Computed values

Sn3PtNi2La3 (P-62m, No. 189) / r2SCAN / unscreened plasma energy of free electrons 1.99 eV / least unscreened plasma energy over polarisations 1.52 eV / lowest plasmon 13.40 eV / sunlight absorbed by an opaque piece 46 % / daylight through a 10 nm film 20 % / width of hyperbolic range 0.00 eV
Ta4NiAl (P4/mcc) / r2SCAN / bulk modulus 204 GPa
Pa3P4 (I-43d, No. 220) / r2SCAN / unscreened plasma energy of free electrons 2.32 eV / lowest plasmon 17.82 eV / sunlight absorbed by an opaque piece 52 % / daylight through a 10 nm film 19 % / mean interband ε2 from 800 to 2500 nm 17
strontium manganite (Pm-3m, No. 221) / r2SCAN with spin–orbit coupling / magnetic anisotropy constant 0.00 MJ/m³ / magnetic anisotropy energy 0.00 meV per magnetic atom